SrCu3Zn2 (P6/mmm) / PBEsol / average volume per atom 16 A^3/atom